Calculated properties

Task: estimate the DFT-r2SCAN result for Ti4Ag3Au5 (space group I4mm) (I4mm chemical order, 30% hetero-pairs).
Answer: DOS near EF (about ±0.4 eV) 0.403 states/eV per atom and relative energy E_rel (reference: Imm2 ordering) 66.59 meV atom⁻¹

Q: What does DFT-PBEsol give for Ba3V2O7 (space group I4/mmm) (in the ferromagnetic phase)?
A: The DOS near EF (about ±0.4 eV) is 0.343 states/eV per atom, the spin polarization P close to the Fermi level is 10.03 % and the maximum local spin moment is 0.225 μ_B.

Task: estimate the RPA@r2SCAN result for NbWMn2 (space group P4/mmm) (P4/mmm chemical order, 33% hetero-pairs).
Answer: relative energy E_rel (reference: Fm-3m ordering) 3.816 meV atom⁻¹

Task: estimate the DFT-PBEsol result for NiAg2Cu2Al5 (space group Cm).
Answer: enthalpy of formation -0.23 eV/atom

Task: estimate the vdW-DF-cx result for VSn (space group I4/mmm).
Answer: DOS near EF (about ±0.2 eV) 0.835 states/eV per atom and ⟨vF⟩ 2.890 10⁵ m/s

Task: estimate the HSE06+D3 result for CFN (space group Imm2) (remark: doubtful).
Answer: me* 0.77 m_0

Task: estimate the DFT-PBEsol result for Ta3CrAl2C2 (space group P3m1) (remark: without LO-TO splitting).
Answer: highest optical phonon frequency at Γ 693 cm^-1

Q: What does DFT-HSE06 give for Mg2SiO4 (space group C2/m)?
A: The me* is 0.37 m_0.